{"compound": "interstitial oxygen near the interface between amorphous HfO₂ and the underlying amorphous InGaZn₄O₇", "system": "within amorphous InGaZn₄O₇, 0.5 Å off interface 1, attached to 2 O in charge state q = +2, to 2 Hf and 1 Zn in charge state q = -2", "method": "TASK", "remark": "one site in one model; a metastable level in HSE06; the glass itself may hold the carrier; includes a wider rearrangement of the stack; the defect moves or rebonds away from this site; the same calculation in HSE06 missed its lab check", "(-1/-2) charge transition level above the a-InGaZn₄O₇ VBM [eV]": 0.87}
{"compound": "substitutional nitrogen (N_O) with additional hydrogen near the a-Al₂O₃/a-InGaZn₄O₇ heterointerface", "system": "0.3 angstroms inside the Al₂O₃ (amorphous) from interface 1", "method": "HISS", "remark": "one site in one model; includes a wider rearrangement of the stack; the same calculation in HSE06 missed its lab check", "(+3/0) charge transition level above the a-InGaZn₄O₇ VBM [eV]": 1.50}